At the DD-PBE0 on HSE06 geometries level, an Al substitutional on Si neighboring a Mg substitutional on Si (Al_Si–Mg_Si) in 4H-SiC (4H polytype, charge -1, spin 1, on the hexagonal site of Si and the quasi-cubic site of Si, about Cs symmetry, nucleus: Si with 4 C at 1.85 to 1.89 Å, 3.84 Å from the atom with the most spin, mean of 2 alike) (remark: the isotropic part lacks core polarization) shows an isotropic part of the ²⁹Si hyperfine tensor of 12.3 MHz and a silicon-29 dipolar hyperfine coupling constant (A∥ − A_iso)/2 of -0.53 MHz.
According to r²SCAN on HSE06 geometries, Bi on Si's site next to S on Si's site in diamond cubic Si (Fd-3m) (charge 0, spin 1/2, about Cs symmetry, nucleus: Si with 4 Si at 2.36 to 2.37 Å, 5.87 Å from the atom with the most spin, mean of 2 alike) (remark: probably depends on the cell's size; the isotropic part lacks core polarization) has an isotropic part of the ²⁹Si hyperfine tensor of -19.5 MHz and a silicon-29 dipolar hyperfine coupling constant (A∥ − A_iso)/2 of -0.50 MHz.